sphalerite-structure AlN:(Sr,Zr) with 12.5 at.% Sr and 12.5 at.% Zr relative to all cations, σ = 0, single SQS configuration, Al36Sr6Zr6N48 | HSE06 on r²SCAN+rVV10 geometries (remark: not checked against measurements) | energy relative to the wurtzite phase: 80.8 meV per formula unit
Al-substituted Zn0.67Mg0.33O in the zinc blende structure, 4.17% of cation sites, charge-balanced by empty cation sites (2.08% of cation sites), σ = 0, single SQS configuration, Zn29Mg16Al2O48 | r²SCAN+rVV10 (remark: not checked against measurements) | energy relative to the wurtzite phase: 35.4 meV per formula unit